boron substituting for carbon with added hydrogen close to the interface of SiO$_{2}$ with the (0001) and (000-1) faces of 4H-SiC, depth 6.4 Å in the 4H-SiC, SiO$_{2}$ on Si-face (0001), interface 1 by HISS (remark: one site in one model; shallow levels aren't counted; the passivant doesn't stay bonded at the defect) → lowest-formation-energy charge state with the Fermi level at the valence band edge of 4H-SiC 0.00 e, stable charge q for a Fermi energy at the 4H-SiC conduction-band edge -2 e